DFT results

Calculations on Mg3Cd2Zn3O8 (P3m1) with r2SCAN yield a directionally averaged hole effective mass (harmonic mean) of 0.877 m0.

Calculations on Ga3Al2Sb5 (gallium aluminum antimonide) (R3m, no. 160) (at 3 GPa) with PBE yield a directionally averaged hole effective mass (harmonic mean) of 0.081 m0.

With rev-vdW-DF2, we obtain for PbSnO2 (lead tin oxide) (Pma2, no. 28) a directionally averaged hole effective mass (harmonic mean) of 1.247 m0.

With MS2, we obtain for YAlN2 (yttrium aluminum nitride) (I41/amd, no. 141) a directionally averaged hole effective mass (harmonic mean) of 0.445 m0.

With r2SCAN, we obtain for Mg3HgO4 (magnesium mercury oxide) (Cm, no. 8) (remark: doubtful) a directionally averaged hole effective mass (harmonic mean) of 2.568 m0.

With r2SCAN, we obtain for Si2GeO6 (C2, no. 5) (+1.6% biaxial strain in the (001) plane) (remark: doubtful) a directionally averaged hole effective mass (harmonic mean) of 3.218 m0.

Calculations on LiAgCSe3 (Cc, no. 9) with PBEsol yield a directionally averaged hole effective mass (harmonic mean) of 0.767 m0.

With PBEsol, we obtain for La4YLuO9 (Cm) (+1% biaxial strain in the (100) plane) (remark: doubtful) a directionally averaged hole effective mass (harmonic mean) of 2.422 m0.

Calculations on Ti2Si3C5 (P3m1, no. 156) (-1% uniaxial strain along [0001]) with PBEsol (remark: doubtful) yield a directionally averaged hole effective mass (harmonic mean) of 2.137 m0.

With r2SCAN, we obtain for CdZnSi4O10 (Amm2, no. 38) (remark: doubtful) a directionally averaged hole effective mass (harmonic mean) of 5.287 m0.

Calculations on NaSbO3 (P4/mbm, no. 127) with PBEsol (remark: doubtful) yield a directionally averaged hole effective mass (harmonic mean) of 1.283 m0.

With PBE, we obtain for Hf3GeO8 (P-43m, no. 215) (-1% biaxial strain in the (111) plane) (remark: doubtful) a directionally averaged hole effective mass (harmonic mean) of 2.671 m0.

Calculations on Ba2Cd2BiAsF2 (P4mm, no. 99) (-0.5% biaxial strain in the (001) plane) with PBE yield a directionally averaged hole effective mass (harmonic mean) of 0.247 m0, a strain energy of 0.274 meV atom⁻¹ and a mean biaxial stress (tension positive) of -0.364 GPa.

Calculations on In2AlBZrO6 (R3m, no. 160) with PBE yield a directionally averaged hole effective mass (harmonic mean) of 1.130 m0.

Calculations on TiSiC2 (P3m1, no. 156) with PBE (remark: doubtful) yield a directionally averaged hole effective mass (harmonic mean) of 2.879 m0.

Calculations on Ba3SrTa2O9 (barium strontium tantalum oxide) (P-3m1, no. 164) (+1.6% biaxial strain in the (11-20) plane) with r2SCAN (remark: doubtful) yield a directionally averaged hole effective mass (harmonic mean) of 1.837 m0.

With PBEsol, we obtain for SnHfO2S (P4/mmm) (at 6 GPa) a directionally averaged hole effective mass (harmonic mean) of 0.096 m0.

With WC, we obtain for TaNbO5 (I4mm) (at 4 GPa) (remark: doubtful) a directionally averaged hole effective mass (harmonic mean) of 1.456 m0.

With PBE, we obtain for Ba2SbNbO6 (Amm2, no. 38) a directionally averaged hole effective mass (harmonic mean) of 0.460 m0.

With PBE, we obtain for LiCu3Al4O8 (lithium copper aluminum oxide) (C2, no. 5) (-1.5% biaxial strain in the (010) plane) (remark: doubtful) a directionally averaged hole effective mass (harmonic mean) of 5.463 m0.

With rVV10, we obtain for NaLi2CuTiSe4 (P-42m) (remark: doubtful) a directionally averaged hole effective mass (harmonic mean) of 1.450 m0.

With PBEsol, we obtain for CsO3Cl (Pnma, no. 62) (+2.4% biaxial strain in the (001) plane) a directionally averaged hole effective mass (harmonic mean) of 4.585 m0, a strain energy of 0.333 meV atom⁻¹ and a mean biaxial stress (tension positive) of 0.280 GPa.

With GLLB-SC, we obtain for MgZnSe2 (magnesium zinc selenide) (Cm, no. 8) (+2.4% uniaxial strain along [001], other dimensions held) a directionally averaged hole effective mass (harmonic mean) of 0.466 m0.

Calculations on Ga5PAs4 (R3m, no. 160) (+1.5% biaxial strain in the (0001) plane, other dimensions held) with PBE+D3(BJ) yield a directionally averaged hole effective mass (harmonic mean) of 0.085 m0.